DFT results

[GGA-PBE] Mg2Zn(10-10) slab (space group P-62m, No. 189), thickness t = 18.5 Å: N(E) within ~0.2 eV of EF = 0.342 states/eV per atom
[GGA-PBEsol] TaNbRu2 (space group P4/mmm, No. 123) (remark: without LO-TO splitting): highest optical phonon frequency at Γ = 205 cm⁻¹
[r²SCAN+D3(BJ)] VMo3Te8 (space group Pm, No. 6): calculated band-gap energy = 0.0 eV
[GGA-PBE] Pt2Si3(0001) slab (space group P6_3/mmc, No. 194), thickness t = 18.0 Å (remark: doubtful: it includes the strain energy of another functional's geometry): specific surface energy = 1.1 J m⁻²
[LDA] niobium monocarbide (NbC) (space group F-43m, No. 216), neutral H_i defect, supercell size: 32 atoms, chemical potential limit: C-rich (remark: doubtful: it includes the strain energy of another functional's geometry): defect formation energy = -0.5 eV
[r²SCAN] BeCdSn2P4(100) slab (space group I-4, No. 82), thickness t = 14.2 Å: CBM depth below vacuum = 4.7 eV
[GGA-PBEsol] Ti2InN3(10-10) slab (space group P-3m1, No. 164), thickness t = 10.6 Å: specific surface energy = 1.6 J m⁻²
[GGA-PBE] YSc2In3AlGaN8 (space group Cm, No. 8) (remark: doubtful): hole effective mass mh* harmonically averaged over directions = 0.634 mₑ